| Crystal | Symmetry | System | Method | Remark | Substitutional energy [eV] |
|---|---|---|---|---|---|
| Zr2AgSe4 | I4_1/amd, No. 141 | Au-on-Ag substitution, 1 in every 4 substituted | r²SCAN | - | 0.5 |
| La3CuSiS7 | P6_3, No. 173 | Bi-on-Si substitution, 1 in every 4 substituted | vdW-DF-cx | doubtful: it includes the strain energy of another functional's geometry | 3.2 |
| La3Ru | Pnma, No. 62 | Pt-on-Ru substitution, 1 in every 8 substituted | PBEsol | - | -1.6 |
| Sn5Ge7 | P3 | Bi substituting for Sn (next to 1 Ge and 3 Sn), 1 in 15 | vdW-DF2 | doubtful: it includes the strain energy of another functional's geometry | 0.4 |
| GeS2 | I-42d, No. 122 | Na-on-Ge substitution, 1 in every 10 substituted | LDA | doubtful: it includes the strain energy of another functional's geometry | 1.6 |
| Zr2CoNiSb2 | Fdd2, No. 43 | Pt-on-Co substitution, 1 in every 4 substituted | HSE06 | doubtful: it includes the strain energy of another functional's geometry | -0.7 |
| HgSbTeI | Cm, No. 8 | Ga-on-Hg substitution, 1 in every 6 substituted | LDA | doubtful: it relaxed to a cell whose proportions differ from the given one's by over 8% | 0.4 |
| BeZnS2 | P-4m2, No. 115 | Te-on-S substitution, 1 in every 16 substituted | PBEsol | - | 1.7 |
| stannite Cu2CdSnTe4 | - | Ir-on-Cd substitution, 1 in every 4 substituted | PBEsol | - | 1.9 |
| Cu3AsS4 | P-43m, No. 215 | Mo-on-As substitution, 1 in every 4 substituted | HSE06 | doubtful: a missing or small moment may come from starting with too little spin, or none | -0.7 |
| RuCoNi6Si8 | Pm | Ge substituting for Si (site 7 of 8), 1 in 16 | r2SCAN+rVV10 | - | 0.5 |
| cubic Y2O3 | - | Sn-on-Y substitution (site 1 of 2), 1 in every 16 substituted | rev-vdW-DF2 | doubtful: it includes the strain energy of another functional's geometry | 6.5 |
| LiInSe2 | I41/amd | Te substituting for Se, 1 in 16 | r²SCAN | - | 0.8 |
| CuBC4N4 | P-43m, No. 215 | Cl-on-Cu substitution, 1 in every 4 substituted | r2SCAN+SOC | - | 3.3 |
| SrZn11 | I4_1/amd, No. 141 | Au-on-Zn substitution (site 1 of 3), 1 in every 22 substituted | N12 | doubtful: it includes the strain energy of another functional's geometry | -0.6 |
| Fe2P2O7 | C2/m | Si substituting for P, 1 in 6 | HSE06 | doubtful: it includes the strain energy of another functional's geometry | -1.9 |
| AsS2 | P21 | Ir substituting for As (site 3 of 4), 1 in 8 | HSE06 | doubtful: it includes the strain energy of another functional's geometry | 0.6 |
| In2S3 | I41/amd | Pb substituting for In (site 2 of 3), 1 in 16 | AM05 | doubtful: it includes the strain energy of another functional's geometry | 1.2 |
| BaAg2In2 | Cmme, No. 67 | Cs-on-Ba substitution, 1 in every 6 substituted | optPBE-vdW | doubtful: it includes the strain energy of another functional's geometry | 1.5 |
| Ga7P5Sb2 | Cm | In substituting for Ga (site 3 of 7), 1 in 21 | HSE06 | doubtful: it includes the strain energy of another functional's geometry | 0.2 |
| YBO2Se | Cmc2_1, No. 36 | S-on-O substitution (next to 2 B), 1 in every 12 substituted | mBEEF | doubtful: it includes the strain energy of another functional's geometry | 4.2 |
| Co8Si | I4/mmm, No. 139 | Zn-on-Co substitution (next to 11 Co and 1 Si), 1 in every 24 substituted | r2SCAN+rVV10 | doubtful: it includes the strain energy of another functional's geometry | 0.3 |
| RuAl2 | I4/mmm | Na substituting for Ru, 1 in 9 | PBEsol | - | 4.1 |
| InAl7P4As4 | Pm, No. 6 | Te-on-P substitution (site 2 of 4), 1 in every 16 substituted | LDA | doubtful: it includes the strain energy of another functional's geometry | 1.4 |
| Na5MoNO4 | Cmcm, No. 63 | As-on-N substitution, 1 in every 4 substituted | r²SCAN | - | 1.0 |
| Cd3Hg4ZnS8 | Pm, No. 6 | Ag-on-Cd substitution (site 3 of 3), 1 in every 6 substituted | SevenNet-l3i5 (machine-learned potential) | - | 1.3 |
| V2PtSi2 | P4/mbm | Mo substituting for V, 1 in 12 | PET-OMat-S (machine-learned potential) | - | 0.4 |
| MoCu3Te4 | P-43m, No. 215 | P-on-Te substitution, 1 in every 16 substituted | SG4 | - | -0.3 |
| TiCu6Al | Pmm2 | Ga substituting for Al, 1 in 4 | r²SCAN | doubtful: it includes the strain energy of another functional's geometry | 0.5 |
| D03 Fe3Ga | Fm-3m | Mg substituting for Fe (next to 8 Fe), 1 in 24 | PBEsol | - | 1.3 |
| Sr2NbN3 | C2/c | Si substituting for N (site 3 of 4), 1 in 12 | SevenNet-0 (machine-learned potential) | - | 2.8 |
| Sr2Pt4Ga3Bi | C222, No. 21 | Zn-on-Ga substitution (4-fold site), 1 in every 9 substituted | PBEsol | - | 0.2 |